We ran r2SCAN+rVV10 on the reaction Sn-O + CH3OH → Sn-OCH3 + H-O of one molecule with one Sn-O bond in SnO2 (amorphous) (unreacted molecule beside one Sn–O bond (1.93 Å, chosen for a low saddle-point energy), Sn under attack 5-fold coordinated by O, leaving O 2-fold by Sn at 141° to the bond) (remark: a learned potential made the glass; other bonds change too) and found that its internuclear distance r between the attacked tin and the leaving oxygen is 2.02 Å, its separation between the Sn under attack and the incoming molecule's O is 2.28 Å, its separation between the incoming molecule's O and the transferred H is 1.00 Å and its O···H distance (leaving atom to transferred atom) is 2.18 Å.